1. CaEuFeNbO6 in F-43m, #216: r2SCAN+U interband imaginary permittivity ε″ at 0.5 eV 11, interband imaginary permittivity ε″ at 0.75 eV 6.0, interband imaginary permittivity ε″ at 1 eV 2.6, interband imaginary permittivity ε″ at 1.25 eV 0.90, interband imaginary permittivity ε″ at 1.5 eV 0.09, interband imaginary permittivity ε″ at 2 eV 0.95
2. Fr3Zn2F8 in R-3m, #166: r²SCAN net spin moment 0.1 μB/atom
3. Rb2PtBrCl3 in Amm2, #38: r2SCAN+rVV10 electron mass parallel to the c-axis 0.57 m0, electron effective mass along [010] 0.70 m0, electron effective mass along a 7.1 m0
4. YMg4Rh5 in P4/mmm, #123: r²SCAN unscreened Drude plasma frequency ħω_p 5.76 eV, minimum unscreened plasma energy over polarizations 4.82 eV, first (lowest) plasmon energy 14.09 eV, −Re(ε)/Im(ε) at a wavelength of 633 nm 0.47, solar absorptance at zero transmittance 35 %, T_lum (film thickness 10 nm) 34 %